{"compound": "MgAg2In", "space_group": "Fm-3m", "system": "(110) surface plane, 4.7 Å film", "method": "PBEsol", "work function [eV]": 4.2}
{"compound": "Ti2CSb", "space_group": "P63/mmc", "system": "(10-10) surface, 13.9 Å film", "method": "r2SCAN+SOC", "electronic density of states near the Fermi level (within about 0.2 eV) [states/eV per atom]": 0.763}
{"compound": "SrCO3", "space_group": "Ama2", "system": "(110) surface, 10.7 Å film", "method": "PBEsol", "surface energy [J/m²]": 0.3}
{"compound": "La6Rh2CoAu", "space_group": "R3", "system": "Pd substituting for Rh (next to 1 Au and 6 La), 1 in 8", "method": "PBEsol", "electronic density of states near the Fermi level (within about 0.4 eV) [states/eV per atom]": 0.863}
{"compound": "Si7C", "space_group": "Pm", "system": "P substituting for Si (site 5 of 7), 1.79% P", "method": "HSE06", "remark": "doubtful: the cell isn't fully relaxed", "electronic density of states near the Fermi level (within about 0.4 eV) [states/eV per atom]": 0.086}
{"compound": "Sn2S3Te", "space_group": "P3m1", "system": "neutral Sn self-interstitial (Sn(i)), 24-atom cell, from the pure elements", "method": "r2SCAN-L", "remark": "doubtful: it includes the strain energy of another functional's geometry", "energy of formation [eV]": 0.5}
{"compound": "TiV4Mo3", "space_group": "P4/mmm", "system": "neutral Ti monovacancy (v(Ti)), 32-atom cell, from the pure elements", "method": "PET-OMAD-S (machine-learned potential)", "energy of formation [eV]": 2.8}
{"compound": "MgZn4S4Te", "space_group": "R3m", "system": "(11-20) surface plane, 7.9 Å film", "method": "HSE06", "calculated minimum direct band gap [eV]": 2.939}
{"compound": "lautite (CuAsS)", "space_group": "Pnma", "system": "Fe dopant on a Cu site (Fe(Cu)), 1 in 8", "method": "PBEsol", "substitution energy [eV]": 0.5}
{"compound": "NaAgF4", "space_group": "Fmmm", "system": "Ca dopant on a Na site (Ca(Na)), 1 in 4", "method": "HSE06", "remark": "doubtful: a hybrid seldom loses a moment, so this one has probably kept a false state from its start", "calculated width of the largest electronic gap close to EF [eV]": 4.358, "calculated E_LUMO − E_HOMO [eV]": 0.000, "total spin moment per cell [μB]": 0.058, "maximum atom-resolved spin moment [μB]": 0.009}
{"compound": "chalcopyrite MgGeAs2", "system": "Mo dopant on a Mg site (Mo(Mg)), 1 in 8", "method": "r2SCAN", "substitution energy [eV]": 3.0}
{"compound": "Ta2NbW5", "space_group": "I4/mmm", "system": "(100) surface plane, 11.3 Å film", "method": "PET-MAD-S 1.6 (machine-learned potential)", "surface energy [J/m²]": 3.1}